La-Sc-Pt-Zn compound LaScPt2Zn2 (space group P-3m1)
functional: r2SCAN meta-GGA
V/N: 19.7 Å^3/atom